Calculated properties

β-Si3N4 (P63/m), C_N center, N site with 3 Si ligands, mean bond length 1.73 Å, net spin moment 1 μB when the charge is 0 and 0 μB when it is -1, metastable geometry at charge -1
functional: HISS
remark: such barriers missed their lab check, and real ones can be far lower
ΔEb for electron capture, q = 0 (classical, from potential energy curves along the configuration coordinate): 1.90 eV
nonradiative electron capture barrier in the Marcus approximation, charge state 0 before capture: 1.94 eV
Eb,p (classical, CC diagram, q = -1 before capture): 1.48 eV
Marcus hole-capture barrier, q = -1: 1.30 eV